Computed values

When tetragonal B2 Ga1 Ir5 Zn2 in P4/mbm, no. 127 is calculated with a learned potential, quasi-harmonic to first order, on a structure that the potential relaxed and DFT didn't, the axial thermal expansivity (1/c)(dc/dT) at 300 K from an ML potential is 7.1 ppm/K.